Computed values

Q: What does DFT (PBE) give for V substituting for Cr in LaCrSb3 [Pbcm] (25% V)?
A: The DOS near EF (about ±0.4 eV) is 0.572 states/eV per atom, the spin polarisation in the vicinity of the Fermi level is 20.00 %, the total magnetic moment per cell is 8.099 μB and the largest atomic spin magnetic moment is 2.567 μB.

Q: What does DFT (PBE) give for Pt4SiGe [No. 65]?
A: The DOS near EF (about ±0.4 eV) is 0.278 states/eV per atom, the GH is 60.99 GPa, the modulus of elasticity (Hill average) is 165.4 GPa, the E_mix (ref. Pt2Si and Pt2Ge, both I4/mmm) is 7.472 meV atom⁻¹, the Poisson's ratio (Voigt–Reuss–Hill average) is 0.356 and the isotropic aggregate VP is 4.288 km/s.

Q: What does DFT (PBEsol) give for TiNbRu4Al2 [P4/mmm]?
A: The DOS near EF (about ±0.4 eV) is 0.622 states/eV per atom.

Q: What does DFT (PBE) give for L12 Cu3Au [No. 221]?
A: The DOS near EF (about ±0.4 eV) is 0.298 states/eV per atom.

Q: What does DFT (PBE) give for Cu2FI [No. 156] (remark: doubtful)?
A: The DOS near EF (about ±0.4 eV) is 0.098 states/eV per atom.

Q: What does r2SCAN meta-GGA give for a neutral germanium vacancy (VGe) (site 4 of 4) in Ge4Si3C [No. 160] (cell size N_atoms = 32)?
A: The DOS near EF (about ±0.4 eV) is 0.167 states/eV per atom.

Q: What does optB86b-vdW give for Sn3Ge5CSi3 [P3m1]?
A: The DOS near EF (about ±0.4 eV) is 0.101 states/eV per atom.

Q: What does r2SCAN meta-GGA give for substitutional silicon on the aluminum site (Si_{Al}) in 211 MAX phase vanadium aluminum carbide (1 of 8 replaced)?
A: The DOS near EF (about ±0.4 eV) is 0.537 states/eV per atom.

In experiments on CoFe (Pm-3m), the ordered moment is 2.9 μB (for Fe).
Q: What does DFT (PBEsol) give for CoFe [R-3m]?
A: The DOS near EF (about ±0.4 eV) is 1.304 states/eV per atom, the spin polarisation in the vicinity of the Fermi level is -33.36 % and the largest atomic spin magnetic moment is 2.349 μB.

Task: estimate the DFT (PBE) result for Ge substituting for P in BaAl2P2 [P63/mmc] (1 in 12).
Answer: DOS near EF (about ±0.4 eV) 0.154 states/eV per atom

Task: estimate the PBE+D3(BJ) result for I substituting for Se (site 3 of 4) in Ta3NbSe8 [P-6m2] (12.5% I).
Answer: DOS near EF (about ±0.4 eV) 0.432 states/eV per atom

Task: estimate the DFT (PBE) result for a neutral aluminum vacancy (VAl) (site 1 of 2) in TiCo3Al2 [No. 51] (cell size N_atoms = 24).
Answer: DOS near EF (about ±0.4 eV) 0.503 states/eV per atom